Simulation summary

We ran PBEsol on the (0001) surface of hcp Ag (space group P63/mmc) (9.6 Å film) and found that its near-Fermi-level density of states (DOS, window half-width ≈ 0.2 eV) is 0.310 states/eV per atom. We ran WC on a slab cut parallel to the (100) plane of ordered Zr0.5Ti0.5Si (ca. 8 Å thick, in the ordered crystal's own setting, outermost Ti sites occupied by Ni) and found that its near-Fermi-level density of states (DOS, window half-width ≈ 0.2 eV) is 0.545 states/eV per atom.